Calculated properties

## Al<sub>2</sub>Ge<sub>2</sub>O<sub>7</sub> [C2/c], (001) facet, 4.6 Å film
PBEsol results
valence band maximum below the vacuum level: 6.63 eV

## Ti3Ru [Immm], (100) surface, 9.2 Å film
r2SCAN results
mean distance to the closest neighbouring atom: 2.528 Å
height difference between the highest and lowest nuclei in the film: 7.599 Å
shortest interatomic distance d<sub>min</sub>: 2.409 Å

## ordered YTe<sub>0.5</sub>Se<sub>0.5</sub> [P4mm], substitutional bromine on the tellurium site, 1 in 8
r2SCAN results
substitutional energy: 0.48 eV

## niobium cobalt silicide (NbCoSi) [P-62m]
mBEEF results
remark: doubtful: it includes the strain energy of another functional's geometry
formation energy from the elements: -0.56 eV atom⁻¹

## Cd4HgZnSe6 [P3m1], Cu substituting for Cd (site 3 of 4), 1 in 16
r²SCAN+rVV10 results
remark: doubtful: the moment doesn't fit the electron count, so bands are partly filled on this k-mesh
total magnetic moment per cell: 0.556 μB
maximum local spin moment: 0.180 μB

## LuCoH3 [Cmcm]
HSEsol results
calculated band gap: 0.00 eV

## vanadium oxide (VO<sub>2</sub>) [C2/m]
LDA+U results
total magnetic moment per atom: 0.33 μ_B/atom

## strontium zinc silicide (SrZn<sub>4</sub>Si<sub>3</sub>) [P4/mmm], substitutional barium on the strontium site, 1 in 4
PET-MAD-S 1.6 (machine-learned potential) results
substitutional energy: -0.04 eV

## Zr-Mn-Pt compound ZrMnPt<sub>2</sub> [I4/mmm], (100) facet, 6.0 Å film
HSE06 results
density of states within about 0.2 eV of the Fermi energy: 0.516 states/eV per atom
spin polarisation near the Fermi level: -9.60 %
maximum local spin moment: 4.722 μB

## YLuO3 [R-3]
MACE-MPA-0 (machine-learned potential) results
bulk modulus: 146 GPa

## magnesium palladium antimonide (Mg<sub>2</sub>Pd<sub>3</sub>Sb) [P-3m1], (11-20) facet, 4.5 Å film
PBEsol results
γ<sub>surf</sub>: 0.98 J/m^2

## Pd9Cu2Bi [P4/mmm], Pt substituting for Pd (site 2 of 4), 1 in 18
PBEsol results
substitutional energy: -0.08 eV

## CaSnF6 [Fm-3m]
HSE06 results
calculated largest spacing between adjacent energy levels near the Fermi level: 8.006 eV
calculated energy gap between occupied and unoccupied states: 8.006 eV

## scandium hafnium manganese telluride (Sc<sub>3</sub>Hf<sub>3</sub>MnTe<sub>2</sub>) [P-62m]
HSE06 results
total magnetic moment per atom: 0.29 μ_B/atom

## Ir-Rh-Al compound IrRh<sub>2</sub>Al<sub>3</sub> [P4/mmm], neutral antisite iridium on the aluminum sublattice (next to 8 Rh), 24-atom cell
MS-B86bl results
density of states within about 0.4 eV of the Fermi energy: 0.424 states/eV per atom

## TiSi3C4 [Cm], (010) surface, 7.8 Å film
r²SCAN+D3(BJ)-ATM results
γ<sub>surf</sub>: 2.47 J/m^2

## Ge<sub>6</sub>Si<sub>5</sub>C [Pm]
HISS results
density of states within about 0.4 eV of the Fermi energy: 0.015 states/eV per atom

## ordered YSc<sub>1.5</sub>In<sub>0.5</sub>N<sub>3</sub> [P2/m], neutral vacant nitrogen site (next to 2 Sc and 4 Y), 24-atom cell, from the pure elements
optB88-vdW results
remark: doubtful: it includes the strain energy of another functional's geometry
formation energy E<sub>f</sub>: 4.25 eV

## Sc<sub>5</sub>GeS<sub>5</sub> [C2/m]
r2SCAN results
elastic-constant Debye temperature T<sub>D</sub>: 498.5 K

## platinum palladium silicide (PtPdSi<sub>2</sub>) [Pmc2<sub>1</sub>], (010) facet, 12.0 Å film
r2SCAN results
calculated band gap: 0.00 eV

## Ti-Fe-Co compound TiFe<sub>2</sub>Co<sub>5</sub> [I4/mmm], neutral antisite iron on the titanium sublattice, 32-atom cell
r2SCAN results
remark: doubtful
density of states within about 0.4 eV of the Fermi energy: 0.653 states/eV per atom
spin polarisation near the Fermi level: -31.63 %
total magnetic moment per cell: 58.78 μB
maximum local spin moment: 3.114 μB

## ReKClF<sub>5</sub> [I4mm]
PBEsol results
formation energy from the elements: -2.16 eV atom⁻¹

## Hf2Nb2CN2 [Imm2], (100) surface, 4.4 Å film
r2SCAN results
mean distance to the closest neighbouring atom: 2.171 Å
height difference between the highest and lowest nuclei in the film: 2.803 Å
shortest interatomic distance d<sub>min</sub>: 2.115 Å

## La3CuO6 [P2/m], (110) surface, 12.6 Å film
LDA results
calculated band gap: 0.64 eV

## Pd6Cu2Ge [P-62m]
HISS results
density of states within about 0.4 eV of the Fermi energy: 0.273 states/eV per atom

## yuanjiangite (SnAu), substitutional chromium on the gold site, 1 in 16
HISS results
remark: doubtful
density of states within about 0.4 eV of the Fermi energy: 0.262 states/eV per atom
total magnetic moment per cell: 4.404 μB

## nickel bismuth fluoride (NiBiF<sub>5</sub>) [C2/c], substitutional lead on the bismuth site, 1 in 4
HSE06 results
remark: not the ground state; doubtful: the cell isn't fully relaxed
substitutional energy: 1.71 eV

## cesium thallium indium iodide (CsTlIn<sub>2</sub>I<sub>4</sub>) [P2/m], substitutional potassium on the cesium site, 1 in 4
PET-MAD-S 1.6 (machine-learned potential) results
substitutional energy: 0.01 eV

## Y-Zr-Cu compound YZr<sub>2</sub>Cu<sub>9</sub> [R-3m], neutral antisite yttrium on the zirconium sublattice, 36-atom cell, from the pure elements
AM05 results
remark: doubtful: it includes the strain energy of another functional's geometry
formation energy E<sub>f</sub>: -0.10 eV

## palladium nickel nitride (Pd<sub>2</sub>Ni<sub>6</sub>N) [Fm-3m], (111) facet, 4.2 Å film
HSE06 results
remark: doubtful: it includes the strain energy of another functional's geometry
γ<sub>surf</sub>: 1.73 J/m^2

## ordered GaAs<sub>0.5</sub>Sb<sub>0.5</sub> [P2<sub>1</sub>], (100) facet, 11.4 Å film
v2-sregTM results
density of states within about 0.2 eV of the Fermi energy: 0.217 states/eV per atom

## In2Ga2PAs3 [P-4m2], neutral In vacancy, 32-atom cell, from the pure elements
LDA results
remark: doubtful: it includes the strain energy of another functional's geometry
formation energy E<sub>f</sub>: 3.65 eV